Within PBE, ordered Sn0.75Ge0.25O2 [C2/m] is found to have a harmonic average of the effective mass of holes over crystal directions of 1.479 m_0. Within vdW-DF-cx, Mg1 O6 Zn5 [R3] (+2% biaxial strain in the (0001) plane) is found to have a harmonic average of the effective mass of holes over crystal directions of 0.583 m_0. Ge1 Mg1 O3 [Cm] was studied in PBEsol (remark: doubtful), where its harmonic average of the effective mass of holes over crystal directions equals 3.899 m_0. CdSnGe2O7 [C2] (+2% uniaxial strain along [100], other dimensions held) was studied in r2SCAN, where its harmonic average of the effective mass of holes over crystal directions equals 2.466 m_0, its ΔE vs. the undeformed cell equals 3.091 meV per atom and its uniaxial tensile stress (negative in compression) equals 4.273 GPa. YAlN2 [R-3m] was studied in PBEsol, where its harmonic average of the effective mass of holes over crystal directions equals 0.449 m_0. ordered AlSe0.75S0.25 [P3m1] was studied in PBE+D3, where its harmonic average of the effective mass of holes over crystal directions equals 0.463 m_0. NaAsF6 [R-3] was studied in r2SCAN+rVV10+SOC (remark: doubtful), where its harmonic average of the effective mass of holes over crystal directions equals 6.267 m_0. Al2PAs [R3m] was studied in PBE+D3(BJ), where its harmonic average of the effective mass of holes over crystal directions equals 0.287 m_0, its Hill shear modulus equals 45.09 GPa, its polycrystalline Young's modulus (Hill) equals 113.7 GPa, its elastic modulus C11 equals 148.4 GPa and its elastic modulus C12 equals 49.62 GPa.